Calculated properties

ordered GeSe0.75S0.25 (P-1), Ga incorporated on the Ge sublattice (GaGe), ordered alloy, Wyckoff 2i, site coordination 1 S + 2 Se, d_avg = 2.53 Å by r2SCAN+rVV10 -> Bader charge on Ga for defect charge state q = +1 1.06 e, Bader charge on Ga for defect charge state q = 0 0.77 e, Bader charge on Ga for defect charge state q = -1 0.57 e
5-fold site on the GaF3(01-12) surface, top Ga atom (originally bonded to 5 F) carrying 1 PEt3, 2.01 nm² surface cell by r2SCAN+rVV10 (remark: a state may be metastable) -> atoms-in-molecules (AIM) Bader charge of Ga 1.95 e, total Bader charge of the ligands 0.51 e, outward displacement of the Ga atom 0.44 Å, shortest surface bond of the Ga atom 1.91 Å, remaining back-bond count of the Ga atom to the surface 5